Within r²SCAN+rVV10, AlCl3 adsorbed on a full inhibitor layer of (dimethylamino)trimethylsilane (bound by SiMe3(NMe2) → SiC5H14N* + ½ H2; 2.0 per nm²), less one molecule per cell, on clean W(110) surface (1.48 nm² of surface per supercell) is found to have a nearest-neighbor distance from the molecule's Cl to surface W of 2.59 Å, a nearest-neighbor distance from the molecule's Al to surface W of 2.65 Å, an elevation of the precursor's Al above the highest non-hydrogen atom of the undisturbed layer of -2.5 Å and a total Bader charge of the adsorbed molecule of -0.43 e.